* gaseous PO(OMe)2, name: dimethoxooxophosphorus: binary-encounter-Bethe (BEB) theory on G0W0 levels//ωB97X-D3(BJ) (remark: this method missed its lab check) maximum total EI cross section 13.6 Å²
* clean GaAs(110), surface As atom (bonded to 3 Ga, and to Zr of the adsorbate; 0.1 Å below the adsorbate-free surface's top heavy atom) beside intact adsorbed ZrCp(NMe2)3, adsorbed at a surface density of 0.74 × 10¹⁴ per cm²: r²SCAN ΔSCF on r²SCAN+rVV10 geometries (remark: its lab check passed, but had no case like this; its calibration, in a metal, may not carry over) As 3d5/2 binding energy (referenced to the vacuum level of the adsorbate-free surface, calibrated to one measured line) 45.33 eV
* O vacancy near the interface of SiO2 on the polar faces of 4H-SiC, 1.2 Å into the amorphous SiO2 from interface 2, the C face, (000-1), of 4H-SiC against SiO2, total charge 0, reaction: Si-Si + H2O → Si-OH + H-Si: r²SCAN+rVV10 (remark: one path at one site in one model; the top is that of the reactants' approach, before the bond breaks; the bond breaks after this top; not checked against measurements) transition-state energy relative to the isolated neutral site and gas-phase H2O -0.65 eV
* HfO2/GaN(0001) stack, N atom (bonded to 4 Ga at 1.91 to 2.00 Å; 2.0 Å from the defect's centre; 1.5 Å into the GaN from the interface at the Ga face (0001) of GaN) at a Ga dangling bond (backed by three N) (charge 0; spin moment 1 μB; 0.7 Å into the GaN from the interface at the Ga face (0001) of GaN) in a stack: HSE06 (remark: one small model of the interface) IAO atomic charge of nitrogen in the electronic ground state -0.85 e
* wurtzite gallium(III) nitride (P6_3mc), Os dopant on a Ga site (OsGa), charge 0, spin 1/2, about Cs symmetry, nucleus: N with 3 Ga at 1.92 to 1.96 Å and 1 Os at 2.05 Å, 2.05 Å from the atom with the most spin, mean of 2 alike: r²SCAN on HSE06 geometries (remark: in a test radical the isotropic part was over 25% off the all-electron value) isotropic hyperfine parameter A_iso of ¹⁴N 14.9 MHz, nitrogen-14 anisotropic hyperfine parameter (A∥ − a)/2 3.09 MHz
* non-crystalline Ga-Zn oxide of metal composition Ga:Zn = 1:5, O atom (bonded to 2 Ga and 1 Zn; 3.95 Å from the defect) at interstitial H (charge +1; as a hydroxyl; nearest metals Zn at 2.3 Å, Zn at 2.3 Å, Zn at 2.4 Å, Zn at 2.6 Å and Zn at 2.9 Å): HSE06 on r²SCAN geometries (remark: such values missed their lab check; a learned potential made the glass) electric quadrupole coupling constant C_Q of the O-17 nucleus 6.15 MHz
* tantalum disilicide (P6_222), Re dopant on a Si site (ReSi): RPBE on r²SCAN geometries (remark: not checked against measurements) solution energy of Re relative to bulk Re and bulk Si 2.16 eV
* ZnSe (F-43m) with a substitutional copper concentration of 1.4×10²¹ cm⁻³ (6.25% of the zinc sublattice), neutral dopants in a periodic supercell, undoped r2SCAN lattice parameters, without SOC: r²SCAN (remark: not checked against measurements) Ev(doped) − Ev(undoped) for the lowest sublevel of the split edge -0.471 eV, weight of the lowest split VBM level in the spectral function 20 %, energy shift upon doping of the second-lowest component of the split valence band maximum 0.297 eV, spectral weight of the second-lowest sublevel of the split valence band edge 77 %
* zinc-blende cadmium(II) telluride, pair made of a P dopant on a Te site and an Ag dopant on a Cd site (PTe–AgCd), charge -1, C3v symmetry, local vibrational mode: the highest of 2, 2-fold degenerate: r²SCAN fractional contribution of the defect's phosphorus atom to the kinetic energy of the mode 0.87, fractional contribution to the mode kinetic energy from a Cd neighbour 2.52 Å away from the P of the defect 0.04, greater of the fractional contributions to the mode kinetic energy from the 2 Cd neighbours 2.53 Å away from the P of the defect 0.04, kinetic energy fraction of the mode localized on the smaller contributor of the 2 Cd neighbors at 2.53 Å from the defect P 0.04
* gaseous BCl2(NC4H8), name: dichloro(pyrrolidino)borane: r²SCAN-D4//ωB97X-D3(BJ) (remark: not checked against measurements) ionization energy (adiabatic) 8.53 eV
* gaseous Mo(acac)3, name: tris(acetylacetonato)molybdenum: B2GP-PLYP-D3(BJ)//ωB97X-D3(BJ) (remark: not checked against measurements; this method's vertical and adiabatic electronic energies are in an impossible order, so at least one is poor) EA (vertical) 0.48 eV, AEA 0.32 eV
* SiO2/Si(001) interface, Si atom (bonded to 3 Si at 2.34 to 2.40 Å and 1 As at 2.39 Å; bonded to the added As; 1.9 Å into the Si from the interface) at a Si dangling bond (backed by three Si, a model of the Pb1 centre) with As in place of the Si (charge 0; 0.5 Å into the Si from the interface) in a stack: HSE06 ΔSCF (remark: atoms' shifts narrowly missed their lab check; one small model of the interface; the frozen core made Si's shifts 12% too large in test molecules) Si 2p core-level shift relative to the same atom in the defect-free structure 0.27 eV
* additional palladium atom in the amorphous Ti35Al15N50 matrix, geometry-optimized from the largest cavities, site average: r²SCAN (remark: a learned potential made the glass) atoms-in-molecules (AIM) charge on Pd in its relaxed site -0.52 e, V_Bader(Pd) at the energy minimum 20.1 Å³, μ(Pd) at the equilibrium site 0 μ_B, nearest-neighbor distance of Pd in the relaxed structure 2.15 Å
* Ni2Al3 (P-3m1), Sn migration by the vacancy mechanism, starting from Sn on Ni's site and a vacancy of Ni, whose lowest pair has Sn moved to Al's site: r²SCAN (remark: not checked against measurements; an upper bound; activation energies built on it missed their lab check) migration barrier within the (001) plane 2.73 eV, upper-bound activation energy for migration in three dimensions 3.08 eV, highest transition-state energy among the impurity hops, referenced to the ground-state impurity–vacancy complex 2.04 eV
* the gas-phase ligand exchange Ta(CH3)3Cl2 + Ga(CH3)3 → Ta(CH3)4Cl + Ga(CH3)2Cl: PW6B95-D3(BJ)//ωB97X-D3(BJ) (remark: not checked against measurements) ΔrH(298 K) 47.3 kJ mol⁻¹
* a-InGaZnO4 terminated by OH at an areal density of 6.9 nm⁻², band of the symmetric Si-H stretch of SiH2 bonded to two O (one mode per cell) at the reacting site after the step O-SiH2(NEt2)* + H2O → O-SiH2(OH)* + HNEt2 (earlier: SiH2(NEt2)2 binds at O-H and loses NEt2 as HNEt2), A_cell = 1.2 nm²: PBEsol (remark: not checked against measurements; one small patch, and a learned potential made the glass; the product may have lower forms) out-of-plane IR intensity per cell 6.4 km/mol
* AlN(10-10), with one NH2 on each top Al and one H on each top N, band of the antisymmetric N-H stretch of hydrogen-bonded NH2 bonded to Al (2 modes per cell) at the reacting site after the step N-H* + N-Hf(NH2)3* → (N)2Hf(NH2)2* + NH3 (earlier: HfCl4 binds at N-H and loses Cl as HCl, then NH3 replaces the grafted group's Cl with NH2, releasing HCl (three times)), 0.9 nm² cell: r²SCAN+rVV10 (remark: the product may have lower forms) intensity-weighted band center in the harmonic approximation 3559 cm^-1, harmonic band position after H → D exchange 2619 cm^-1
* Ag(C3H4N2)(OH)(aq) + C3H3N2⁻ = Ag(C3H3N2)2⁻ + H2O, ligand, in any protonation state: imidazole: ωB97M-V/SMD//B3LYP-D4 with 12 explicit outer waters plus a DLPNO-CCSD(T) correction found without them (remark: the same calculation in ωB97M-V/SMD missed its lab check; the method's mean absolute error on like measurements is 2.3 log units) decadic logarithm of the complexation constant at 25 °C 6.0
* zinc-blende gallium(III) antimonide (F-43m), O dopant on a Sb site (OSb), charge-state-specific ground-state geometry: HSE06 (remark: not checked against measurements) change in defect formation energy at -1.5% volumetric strain under hydrostatic deformation, charge state +1, Fermi level at the VBM -116 meV, change in defect formation energy at +1.5% volumetric strain under hydrostatic deformation, charge state +1, Fermi level at the VBM 107 meV, ΔEf at -2% biaxial strain in the (001) plane, lowest-energy defect orientation, q = +1, EF = E_VBM -124 meV, ΔEf at +2% biaxial strain in the (001) plane, lowest-energy defect orientation, q = +1, EF = E_VBM 282 meV, change in defect formation energy at -1% strain under uniaxial stress along [110] for charge state +1, most favorable orientation, Fermi level at the VBM -28 meV, change in defect formation energy at +1% strain under uniaxial stress along [110] for charge state +1, most favorable orientation, Fermi level at the VBM 25 meV
* amorphous In-Ga-Zn-O (In:Ga:Zn = 3:2:1), O atom (bonded to 3 In and 1 Zn; 3.81 Å from the defect) at an O vacancy with one H 3.5 Å away (charge -1; as H on metal; the missing O was bonded to 1 Ga and 3 Zn; the metals nearest to the vacant site are Zn at 1.5 Å, Ga at 1.7 Å, Zn at 2.0 Å, In at 3.3 Å and Ga at 3.5 Å): r²SCAN (remark: not checked against measurements; a learned potential made the glass; metals trap two of the electrons, and in HSE06 such forms are almost never as stable as charge +1; without the cell's charged background, about 0.2 eV higher per unit of positive charge; with the core hole its sign may differ) initial-state O 1s core-level binding energy shift relative to the O average in the defect-free film -0.47 eV, ΔEB(O 1s, initial state) with respect to the same site in the defect-free cell -0.14 eV
* unsupported ultrathin film of rutile-phase SnO2 (P42/mnm) consisting of 6 cation planes parallel to (110), 2×1 cell, bare, doped with 2 N for O and 1 O vacancy per 43 Å² cell, dopants in the outermost cation layer: one-shot HSE06 on r²SCAN+rVV10 orbitals and geometries (remark: not checked against measurements) reaction energy for N doping by NH3 with H2O given off 1.573 eV per N
* Si3H8* → SiH3SiH2SiH2* + H* on Si-terminated IrSi(011) (b < a < c) with 7.6 Si nm⁻² preadsorbed, lateral cell area: 1.57 nm²: optB88-vdW//rev-vdW-DF2 (remark: the same calculation in rev-vdW-DF2 missed its lab check on clean surfaces' barriers) transition-state energy relative to the adsorbed reactant 0.51 eV, reverse activation barrier from the separately adsorbed products 1.53 eV, transition-state energy relative to the gas-phase reactant -0.17 eV
* gas-phase protolysis Rh(cod)Cp + HBr → Rh(cod)Br + CpH, cod: 1,5-cyclooctadiene: transition-state theory with Eckart tunneling on ωB97M-V//ωB97X-D3(BJ) (remark: this method missed its lab check on rates) log10 k at 100 °C (high-pressure limit, k in cm³ molecule⁻¹ s⁻¹) -22.9, log10 k at 200 °C (high-pressure limit, k in cm³ molecule⁻¹ s⁻¹) -21.0, log10 k at 300 °C (high-pressure limit, k in cm³ molecule⁻¹ s⁻¹) -19.8, log10 k at 400 °C (high-pressure limit, k in cm³ molecule⁻¹ s⁻¹) -18.9
* (-111)-oriented monoclinic HfO2 after surface hydroxylation (2.3 × 10¹⁴ terminal and 2.3 × 10¹⁴ bridging OH groups/cm²), O atom (in HOZn; bonded to H and Zn, and to Hf of the surface) of the adsorbed product of the step O-ZnEt* + H2O → O-Zn(OH)* + C2H6 (earlier: ZnEt2 binds at O-H and loses Et as C2H6), adsorbed at a surface density of 0.76 × 10¹⁴ per cm²: r²SCAN ΔSCF on r²SCAN+rVV10 geometries (remark: not checked against measurements; the product may have lower forms) ΔBE(O 1s) vs. gas-phase H2O (reference O bonded to 2 H) -3.08 eV, initial-state term of ΔEB(O 1s) relative to O attached to 2 H in H2O gas 0.15 eV, final-state term of ΔBE(O 1s) vs. gas-phase H2O (reference O bonded to 2 H) -3.23 eV